First-principles data

ordered Ga₀.₆Al₀.₄P₀.₈As₀.₂ [R3m] / r2SCAN+D3(BJ)-ATM (remark: doubtful: it includes the strain energy of another functional's geometry) / ΔEf -0.57 eV atom⁻¹
pyrite-type zinc diselenide [Pa3̄], (1 1 0) slab, 9.0 Å film / GGA-PBE / calculated smallest direct gap 0.932 eV
Sr3CaMg8 [P3m1] / PET-MAD-S 1.6 (machine-learned potential) / average volume per atom 31.3 Å³/atom
RhRu₂ [P3̄m1], (101̄1) slab, 11.0 Å film / LDA / DOS near EF (about ±0.2 eV) 1.230 states/eV per atom
ordered ThAs₀.₂₅P₀.₇₅ [Im3̄m] / r2SCAN+SOC / DOS near EF (about ±0.4 eV) 0.660 states/eV per atom
Cs2CoNiCl6 [P-3m1], neutral Cs interstitial, 30-atom cell / GGA-PBEsol / total magnetization of the cell 14 μ_B / maximum site-projected spin moment 2.412 μ_B
Hf₂Ta₃C₅ [R3̄m], N_C defect (site 2 of 3), 20% N / GGA-PBEsol / unit-cell parameter a 3.175 angstrom / c 38.83 angstrom / average bond length at the dopant site (6 nearest neighbors) 2.268 angstrom / per-atom volume change ΔV/V0 -0.896 %
MgZn4S4Se [R3m] / PET-MAD-S 1.6 (machine-learned potential) / bulk modulus B0 68 GPa
ordered Hf₀.₇₅Ti₀.₂₅N [Pm3̄m] / GGA-PBEsol (remark: doubtful: it includes the strain energy of another functional's geometry) / mixing energy relative to TiN and HfN in the Fm3̄m structure 22.95 meV/atom
ZrV₂CN₂ [P3m1], (112̄0) slab, 7.6 Å film / PW91 / DOS near EF (about ±0.2 eV) 0.504 states/eV per atom
TiMoGe₂ [P6̄m2] / GGA-PBE / ΔEf -0.23 eV atom⁻¹
PdTa₂S₄TeSe [Cm] / PBE+D3(BJ) / mixing energy relative to PdTa₂S₄Se₂ and PdTa₂S₄Te₂ in the Cm structure -3.834 meV/atom
BiSbTe₃ [R3m], two-dimensional crystal, 2 layers / PBEsol+D3 (remark: doubtful) / conduction band minimum below the vacuum level 4.50 eV
ordered W₀.₅Mo₀.₅S₁.₂₅Se₀.₇₅ [P3m1], neutral v_Mo defect (site 2 of 2), 36-atom cell / rVV10 / calculated energy separation between the highest filled and lowest empty states 0.000 eV
ruthenium aluminide (RuAl) [R3̄m], neutral v_Al defect, under +1% of biaxial strain in the (111) plane, 32-atom cell / GGA-PBEsol / DOS near EF (about ±0.4 eV) 0.857 states/eV per atom
TaSi2, (0001) film, about 9 Å thick / GGA-PBE / E_vac − EF 4.22 eV